Calculated properties

Task: estimate the r2SCAN+rVV10 result for amorphous 57.5ZnO–14.4Ga<sub>2</sub>O<sub>3</sub>–10.6In<sub>2</sub>O<sub>3</sub>–17.5WO<sub>3</sub> (mol%) (remark: a learned potential made the glass; this method failed its lab check; its conductivities tend to be low).
Answer: Allen-Feldman thermal conductivity (100 K) 0.410 W/(m K), Allen-Feldman thermal conductivity (150 K) 0.524 W/(m K), Allen-Feldman thermal conductivity (200 K) 0.597 W/(m K), Allen-Feldman thermal conductivity (250 K) 0.648 W/(m K), Allen-Feldman thermal conductivity (400 K) 0.726 W/(m K) and Allen-Feldman thermal conductivity (500 K) 0.750 W/(m K)

Q: What does r2SCAN+rVV10 give for amorphous Al<sub>0.58</sub>Si<sub>0.35</sub>Ba<sub>0.07</sub>O<sub>0.82</sub>N<sub>0.547</sub> (remark: a learned potential made the glass; this method failed its lab check; its conductivities tend to be low)?
A: The Allen-Feldman thermal conductivity (600 K) is 1.43 W/(m K).

Task: estimate the r2SCAN+rVV10 result for amorphous Ge<sub>9</sub>Se<sub>91</sub> (remark: a learned potential made the glass; this method failed its lab check; its conductivities tend to be low).
Answer: Allen-Feldman thermal conductivity (600 K) 0.129 W/(m K)

Task: estimate the r2SCAN+rVV10 result for amorphous Si21Te49Se30 (remark: a learned potential made the glass; this method failed its lab check; its conductivities tend to be low).
Answer: Allen-Feldman thermal conductivity (600 K) 0.118 W/(m K)

Q: What does r2SCAN+rVV10 give for amorphous Y<sub>0.7</sub>Al<sub>0.11</sub>Zr<sub>0.1</sub>Hf<sub>0.09</sub>O<sub>1.324</sub>N<sub>0.181</sub> (remark: a learned potential made the glass; this method failed its lab check; its conductivities tend to be low)?
A: The Allen-Feldman thermal conductivity (600 K) is 1.00 W/(m K).

Task: estimate the r2SCAN+rVV10 result for amorphous 81.7TiO<sub>2</sub>–18.3Bi<sub>2</sub>O<sub>3</sub> (mol%) (remark: a learned potential made the glass; this method failed its lab check; its conductivities tend to be low).
Answer: Allen-Feldman thermal conductivity (100 K) 0.399 W/(m K), Allen-Feldman thermal conductivity (150 K) 0.584 W/(m K), Allen-Feldman thermal conductivity (200 K) 0.721 W/(m K), Allen-Feldman thermal conductivity (250 K) 0.818 W/(m K), Allen-Feldman thermal conductivity (400 K) 0.975 W/(m K) and Allen-Feldman thermal conductivity (500 K) 1.02 W/(m K)

Q: What does r2SCAN+rVV10 give for amorphous Hf<sub>0.44</sub>Al<sub>0.29</sub>Si<sub>0.17</sub>Zr<sub>0.1</sub>O<sub>1.372</sub>N<sub>0.322</sub> (remark: a learned potential made the glass; this method failed its lab check; its conductivities tend to be low)?
A: The Allen-Feldman thermal conductivity (600 K) is 0.937 W/(m K).

Q: What does r2SCAN+rVV10 give for amorphous 62.2ZnO–26.7SiO<sub>2</sub>–6.7In<sub>2</sub>O<sub>3</sub>–4.4Ga<sub>2</sub>O<sub>3</sub> (mol%) (remark: a learned potential made the glass; this method failed its lab check; its conductivities tend to be low)?
A: The Allen-Feldman thermal conductivity (100 K) is 0.410 W/(m K), the Allen-Feldman thermal conductivity (150 K) is 0.519 W/(m K), the Allen-Feldman thermal conductivity (200 K) is 0.588 W/(m K), the Allen-Feldman thermal conductivity (250 K) is 0.634 W/(m K), the Allen-Feldman thermal conductivity (400 K) is 0.708 W/(m K) and the Allen-Feldman thermal conductivity (500 K) is 0.732 W/(m K).